Simulation summary

compound & space group & case & method & remark & hole eff. mass (directional harmonic avg.) [m0] \\
\hline
In2Ga3N5 & C2 & - & vdW-DF & - & 0.147 \\
Al2SeS & P-6m2 & - & PBE+D3(BJ) & - & 0.506 \\
mullite-type Bi2Al4O9 & - & +1% uniaxial strain along [010] & PBE & doubtful & 2.143 \\
Zr2S3Se & P3m1 & - & GLLB-SC & - & 0.372 \\